Computed values

[r2SCAN-L] MoO₂ (molybdenum(IV) oxide) (Fm-3m, #225), F replacing O, 1-in-32 replacement (remark: doubtful: it includes the strain energy of another functional's geometry): substitution energy = 0.82 eV